DFT results

1. unsupported 7-cation-layer ZrO$_{2}$ (001) slab cleaved from the tetragonal P42/nmc phase, pristine surface, indexed using lattice parameters 3.6, 3.6 and 5.2 Å: r2SCAN+rVV10 (remark: not checked against measurements) avg. cation Bader charge, cation layer no. 1 from surface, avg. of both faces 2.60 e, avg. cation Bader charge, cation layer no. 2 from surface, avg. of both faces 2.67 e, avg. cation Bader charge, cation layer no. 3 from surface, avg. of both faces 2.68 e, avg. cation Bader charge, cation layer no. 4 from surface, avg. of both faces 2.68 e
2. vacuum-separated Hf$_{0.5}$Zr$_{0.5}$O$_{2}$ (011) slab containing 8 cation planes and constructed from the non-centrosymmetric orthorhombic structure (space group Pca2_1), polar axis: c, ordering: alternate Hf/Zr planes, surface substitution: O → NH, count on each face: 3 per 37 Å² cell: r2SCAN+rVV10 (remark: not checked against measurements; it may have no barrier to the lower form; only metastable) average cation Bader charge in cation layer 1 (counted from the positive polar surface) 2.53 e, average cation Bader charge in cation layer 2 (counted from the positive polar surface) 2.61 e, average cation Bader charge in cation layer 3 (counted from the positive polar surface) 2.65 e, average cation Bader charge in cation layer 4 (counted from the positive polar surface) 2.67 e, average cation Bader charge in cation layer 5 (counted from the positive polar surface) 2.67 e, average cation Bader charge in cation layer 6 (counted from the positive polar surface) 2.64 e